1. aqueous-phase oxidation of the Ge-Ge bond of Ge(OH)3-GeH3 (Ge cluster model) by H2O2 + HF, 3 further explicit waters, etchant at 1 mol/L, its parts already together, multistep oxidation: ωB97M-V/SMD//B3LYP-D4 (remark: this method missed its lab check; B3LYP-D4 and ωB97M-V disagree, so the saddle may be misplaced; ωB97M-V's barriers for Ge and SiGe are far above those from measured etch rates) Gibbs energy of activation at 25 °C taken as the largest increase from the reactants or any preceding minimum 125.8 kJ/mol, log10 k (Eyring, per bond, k in s⁻¹, 25 °C, 1 M preassociated etchant) -9.2
2. the aqueous cleavage of the Al-As bond of AlCl2(H2O)-AsH2 (a cluster model of AlAs) by H3PO4, 3 further explicit waters, etchant at 1 mol/L, an alternative to the lowest path found, a path on which the metal first binds the new group: ωB97M-V/SMD//B3LYP-D4 (remark: this method missed its lab check; the metal has fewer neighbors than in many solids, so may react far more easily than its film; the metal may hold too few waters; ωB97M-V's barriers on metals are below measured ones) Gibbs energy of activation at 25 °C taken as the largest increase from the reactants or any preceding minimum 55.0 kJ/mol